HSE12s run on MgRhSi₂ (Cmcm), (010) slab, 4.5 Å film finished: calculated band gap = 0.00 eV